Simulation summary

[HSE06+D3(BJ)] AuPSeS (P1) (remark: doubtful: it includes the strain energy of another functional's geometry): formation energy = -0.1 eV per atom